Formula, Symmetry, Theory, Remark, Formation enthalpy [eV atom⁻¹]
ordered ZnSe0.8Te0.2, R3m, rSCAN, doubtful: it includes the strain energy of another functional's geometry, -0.77
PdIn2, Fm-3m, HSE06, -, -0.54
ordered Mg0.25Hg0.75Se, Pm-3m, PET-OMat-S (machine-learned potential), -, -0.31
TaNb3C2N2, P-6m2, PBEsol, -, -0.95
YCdNS, R-3m, LDA, doubtful: it includes the strain energy of another functional's geometry, -1.07
BaAlGeF, P4/nmm, PBEsol, -, -1.75
ScAsSe3, P21/m, PET-OMat-S (machine-learned potential), -, -0.88
Y3CuAl5, P-62m, SCAN+rVV10, -, -0.57
Ga4N2PSb, Cm, r2SCAN, -, -0.07
PtNiSi2, P4mm, AM05, -, -0.60
Hf2AgNi, Amm2, PBEsol, -, -0.14
Al2B3P4As, R3m, PET-OMAD-S (machine-learned potential), -, -0.20